Compound, Space group, Method, CIELAB lightness L*, CIE 1976 a* coordinate, CIE 1976 b* coordinate, CIELAB chroma
PdPtAgIn, F-43m, DFT (r2SCAN), 80, 0.00, 8, 8
LaCu3Al2, Cmcm, DFT (r2SCAN), 79, -2, 0.00, 2
Ba3GaAlSi2, Imm2, DFT (r2SCAN), 69, 2, -4, 5
La6Mg23Sb, Fm-3m, DFT (r2SCAN), 85, 0.00, 5, 5
SrCa2Au3, Cmmm, DFT (r2SCAN), 69, 20, 7, 22
La2Zn4SnGe3, P-4m2, DFT (r2SCAN), 82, 0.00, 1, 1
W2RhPt5, Amm2, DFT (r2SCAN), 81, 2, -2, 3
Ni2AuAl, P4/mmm, DFT (r2SCAN), 81, 1, 7, 7